Computed values

crystal	functional	remark	result
single Cl atom adsorbed on Mo(211)	r2SCAN+rVV10	this method missed its lab check on barriers; the slab's magnetism may be an artefact	activation energy for adatom hopping along the easiest direction 0.517 eV; hopping diffusion barrier along the second easiest direction 0.690 eV
a single Ge adatom on Ag(111)	DFT-PBEsol	the same calculation in r2SCAN+rVV10 missed its lab check on barriers	activation energy for adatom hopping along the easiest direction 0.090 eV; adatom–substrate atom exchange barrier 0.816 eV
single Ge atom adsorbed on W(110)	RPBE	the same calculation in r2SCAN+rVV10 missed its lab check on barriers	activation energy for adatom hopping along the easiest direction 0.586 eV
single Si atom adsorbed on Pt(100)	DFT-PBEsol	the same calculation in r2SCAN+rVV10 missed its lab check on barriers	activation energy for adatom hopping along the easiest direction 1.569 eV
Ta adatom on bare WC(0001), W-terminated	r2SCAN+rVV10	this method missed its lab check on barriers	activation energy for adatom hopping along the easiest direction 0.424 eV
one tungsten adatom on a 1×1 commensurate copper overlayer two atomic layers thick on Ru(0001)	DFT-PBEsol	not checked against measurements; the adatom is metastable, as it's lower once it enters or rearranges the surface; it's partly embedded in the top layer; functionals disagree on its spin; the added element's arrangement is assumed	activation energy for adatom hopping along the easiest direction 0.551 eV; adatom–substrate atom exchange barrier 0.138 eV
one V adatom on a θ-TaN(0001) slab whose next N layer is wholly NH	RPBE	the same calculation in r2SCAN+rVV10 missed its lab check on barriers; an idealized termination	activation energy for adatom hopping along the easiest direction 1.524 eV
single N atom adsorbed on Nb(110)	r2SCAN+rVV10	this method missed its lab check on barriers	activation energy for adatom hopping along the easiest direction 1.281 eV
single Mn adatom on Cu(110) with both in-plane lattice constants reduced by 3%	DFT-PBEsol	not checked against measurements	activation energy for adatom hopping along the easiest direction 0.173 eV; hopping diffusion barrier along the second easiest direction 1.195 eV; adatom–substrate atom exchange barrier 0.148 eV
a single Cr adatom on bare AlN(10-10)	rev-vdW-DF2	the same calculation in r2SCAN+rVV10 missed its lab check on barriers; assumes that the spin changes freely along the path	activation energy for adatom hopping along the easiest direction 0.206 eV; hopping diffusion barrier along the second easiest direction 1.176 eV
single Nb adatom on bare CoSi2(111), ending in a Si-Co-Si trilayer	rev-vdW-DF2	the same calculation in r2SCAN+rVV10 missed its lab check on barriers	activation energy for adatom hopping along the easiest direction 2.104 eV
one Zn atom adsorbed on the (111) face of TiN terminated by NH in place of every atom of the next N plane	rev-vdW-DF2	the same calculation in r2SCAN+rVV10 missed its lab check on barriers; an idealized termination	activation energy for adatom hopping along the easiest direction 0.008 eV
single Bi atom adsorbed on Os(0001)	DFT-PBEsol	the same calculation in r2SCAN+rVV10 missed its lab check on barriers	activation energy for adatom hopping along the easiest direction 0.146 eV
single Mn atom adsorbed on Rh(110)	RPBE	the same calculation in r2SCAN+rVV10 missed its lab check on barriers	activation energy for adatom hopping along the easiest direction 0.311 eV; hopping diffusion barrier along the second easiest direction 1.134 eV; adatom–substrate atom exchange barrier 0.680 eV
a single Fe adatom on bare NiSi(010), in the setting Pnma, whose b is the shortest axis	rev-vdW-DF2	the same calculation in r2SCAN+rVV10 missed its lab check on barriers; probably depends on the cell's size; functionals disagree on its spin; the thin slab distorts; the surface is metastable, as it has a lower form	activation energy for adatom hopping along the easiest direction 1.278 eV; hopping diffusion barrier along the second easiest direction 1.930 eV
a single B adatom on Re(0001)	DFT-PBEsol	the same calculation in r2SCAN+rVV10 missed its lab check on barriers	activation energy for adatom hopping along the easiest direction 0.480 eV
one Ni adatom on strained Ti(0001) (ε<sub>xx</sub> = ε<sub>yy</sub> = +3%)	RPBE	not checked against measurements; the adatom is metastable, as it's lower once it enters or rearranges the surface	activation energy for adatom hopping along the easiest direction 0.140 eV
single Ge atom on pristine α-Al<sub>2</sub>O<sub>3</sub>(0001)	rev-vdW-DF2	the same calculation in r2SCAN+rVV10 missed its lab check on barriers	activation energy for adatom hopping along the easiest direction 0.361 eV
isolated Cr atom on a single MoSe<sub>2</sub> layer	r2SCAN+rVV10	this method missed its lab check on barriers	activation energy for adatom hopping along the easiest direction 0.222 eV
one Ru adatom on strained Au(111) (ε<sub>xx</sub> = ε<sub>yy</sub> = +1.5%)	r2SCAN+rVV10	not checked against measurements	activation energy for adatom hopping along the easiest direction 0.106 eV; adatom–substrate atom exchange barrier 0.713 eV
a single Ag adatom on diamond(111), with one H on each top C atom	rev-vdW-DF2	the same calculation in r2SCAN+rVV10 missed its lab check on barriers; a barrier under about 0.01 eV isn't resolved	activation energy for adatom hopping along the easiest direction 0.003 eV
a single Co adatom on Ta(110) with Pd in a quarter of its top layer	RPBE	not checked against measurements; functionals disagree on its spin; the added element's arrangement is assumed	activation energy for adatom hopping along the easiest direction 0.755 eV; adatom–substrate atom exchange barrier 0.830 eV
a single Cu adatom on monolayer WSe2 under 1.5% of biaxial tension	DFT-PBEsol	the same calculation in r2SCAN+rVV10 missed its lab check on barriers	activation energy for adatom hopping along the easiest direction 0.289 eV
a single Ru adatom on monolayer 1T-PtS2	r2SCAN+rVV10	this method missed its lab check on barriers; a lower site may have been missed; the adatom is metastable, as it's lower once it enters or rearranges the surface; it may sink or react before it hops; functionals disagree on its spin	activation energy for adatom hopping along the easiest direction 0.580 eV